Computed values

Compound  Case  Theory  Remark  Result
S-covered W(110) at a coverage of 4.7 S atoms/nm², starting from the clean surface  A = 0.85 nm² per surface cell  r2SCAN+rVV10  from a provisional projection  ICOHP(S-W), mean for added S bonded to 3 W -3.42 eV; mean sulfur–tungsten bond order (ICOBI) for added sulfur bound to 3 W 0.55
non-crystalline Nb2O5  reaction Nb-O + H2S → Nb-SH + H-O of one molecule with one Nb-O bond, single 3.39 Å bond picked for low TS energy, attacked Nb 5-fold coordinated by O, leaving O 2-fold coordinated by Nb with its other bonds at 113° and 134° to this one  r2SCAN+rVV10  a learned potential made the glass; other bonds change too; the attacked bond doesn't fully break; counted from a lower form of the glass  ZPE correction to ΔE_rxn (relative to the separated gas molecule and glass) 0.17 eV